Calculated properties

compound & symmetry & case & theory & remark & result \\
\hline
SrPd₂Al & R3̄m & - & PBEsol & - & D(E) averaged from about 0.2 eV below to about 0.2 eV above E_F 0.467 states/eV per atom; mean magnitude of the group velocity on the Fermi surface 6.333 10⁵ m/s; VRH shear modulus G 27.39 GPa; Hill-averaged Young's modulus 71.68 GPa; C11 125.6 GPa; C12 54.78 GPa \\
potassium hexabromoosmate(IV) & C2/m & (001)-oriented surface, 17.8 Å thick & PBEsol & - & magnetic moment 0.22 μ_B/atom \\
ScHfIr₂ & - & (100) thin film, ~9 Å thick ({110} of the parent cubic lattice), outermost Ir replaced by Rh & PBEsol & - & E_vac − E_F 4.16 eV \\
TaNbN & P21/m & (001) surface, 10.8 Å film & PBEsol & - & γ_surf 3.22 J/m2 \\
Mg2ScSbO6 & R3 & neutral Sc interstitial, 40-atom cell, from the pure elements & optB88-vdW & doubtful: it includes the strain energy of another functional's geometry & formation energy 0.39 eV \\
ordered Sc₀.₈₇₅Al₀.₁₂₅N & Pmmm & O on the N site (site 1 of 4), 1/16 substitution & PBEsol & - & ΔE_sub -3.07 eV \\
silicon ditelluride & C2/c & B on the Si site, 1/12 substitution & PET-MAD-S 1.6+D3(BJ) (machine-learned potential) & - & ΔE_sub 1.53 eV \\
Hf₂CoSi₂ & C2/m & - & PBEsol & - & min. optical phonon freq. at Γ (imag. as negative) 91.04 cm⁻¹ \\
BaAgBiS₃ & P2₁/m & - & PET-OMAD-S+D3(BJ) (machine-learned potential) & - & V/N 24.1 Å³ per atom \\
chalcopyrite magnesium silicon arsenide & I4̄2d & Sn on the As site, doped with 3.12% tin & r2SCAN & - & cell spin magnetic moment 1 Bohr magnetons; largest local magnetic moment (spin contribution) 0.200 Bohr magnetons \\
TaRuCoGa & F4̄3m & - & HISS & - & D(E) averaged from about 0.2 eV below to about 0.2 eV above E_F 0.232 states/eV per atom; spin polarization around the Fermi energy 100 %; largest local magnetic moment (spin contribution) 1.575 Bohr magnetons \\
TiVAl2 & I4/mmm & - & r2SCAN+SOC & - & calculated energy band gap 0.00 eV \\
M-type gadolinium tantalate & - & (110)-oriented surface, 9.6 Å thick & HSEsol & - & EA 0.97 eV \\
Zr₆AuAg & I4/mmm & neutral Zr vacancy (next to 12 Zr), 32-atom simulation cell & PBEsol & - & D(E) averaged from about 0.4 eV below to about 0.4 eV above E_F 0.943 states/eV per atom \\
RbLaTl₂I₆ & R3 & Pb on the Tl site (site 1 of 2), 1/6 substitution & rMS-RPBEl & - & cell spin magnetic moment 1 Bohr magnetons; largest local magnetic moment (spin contribution) 0.318 Bohr magnetons \\
La₅AgIn₄ & P4/mmm & - & r2SCAN & - & a-axis length 3.772 Å; unit-cell parameter c 21.27 Å; crystal density 6.925 g/cm³; average nearest-neighbor distance 3.393 Å; shortest interatomic distance 3.319 Å \\
Sc₂InS & - & (112̄0) thin film, ~9 Å thick, indexed on the ordered crystal's axes & MS-PBEl & - & E_vac − E_F 2.70 eV \\
Ti₆Al₂P & P6̄2m & - & rMS-RPBEl & - & D(E) averaged from about 0.4 eV below to about 0.4 eV above E_F 0.881 states/eV per atom \\
Y₆PdBi₂ & P31m & neutral interstitial Bi, 27-atom simulation cell & r2SCAN & doubtful: a label or description may not fit the structure that was computed & D(E) averaged from about 0.4 eV below to about 0.4 eV above E_F 1.008 states/eV per atom \\
FeNi₂GeO₆ & R3 & neutral Ge vacancy, 40-atom host supercell, chemical potentials taken from the elemental phases & r2SCAN & - & formation energy 6.34 eV \\
Hf₂Zr₅NbN₈ & P2/m & neutral Nb on the Zr site (site 2 of 2), 32-atom host supercell, chemical potentials taken from the elemental phases & r2SCAN & - & formation energy 1.66 eV \\
InAl₃B₂P₆ & P1 & neutral B on the P site (site 6 of 6), 24-atom simulation cell & HSE06 & - & calculated width of the largest electronic gap close to E_F 0.276 eV; calculated electronic gap between occupied and empty levels 0.000 eV \\
CaRu₂S₅O & Cm & - & PBEsol & - & heat of formation -0.77 eV atom⁻¹ \\
YCo₂P₂ & P4/nmm & (100)-oriented surface, 7.7 Å thick & PBEsol & - & magnetic moment 0.00 μ_B/atom \\
Ti₃Co & Cmcm & neutral Ti vacancy (14-fold site), 24-atom simulation cell & PBEsol & - & D(E) averaged from about 0.4 eV below to about 0.4 eV above E_F 1.320 states/eV per atom \\
Ta₄W₂Mo₃ & P3̄m1 & (101̄0)-oriented surface, 11.7 Å thick & HSE06 & doubtful: it includes the strain energy of another functional's geometry & γ_surf 3.50 J/m2 \\
Sn3Si2 & Cm & neutral Sn vacancy (site 5 of 6), 30-atom cell & MS1 & - & D(E) averaged from about 0.4 eV below to about 0.4 eV above E_F 0.232 states/eV per atom \\
NbRu₅ & Cmmm & (100)-oriented surface, 3.8 Å thick & vdW-DF3-opt1 & - & E_vac − E_F 4.63 eV \\
TaAs & I41md & Pb substituting for Ta, 1 in 18 & HSE06 & - & calculated electronic gap between occupied and empty levels 0.000 eV \\
IrIn2BiO8 & Cmmm & - & mBEEF & not the ground state & calculated width of the largest electronic gap close to E_F 0.451 eV \\
LaN₂ & C2/c & (010)-oriented surface, 4.1 Å thick & r2SCAN+SOC & - & D(E) averaged from about 0.2 eV below to about 0.2 eV above E_F 0.834 states/eV per atom \\
Y₃LuSi₄ & Cm & - & r2SCAN & - & K_0 95 GPa \\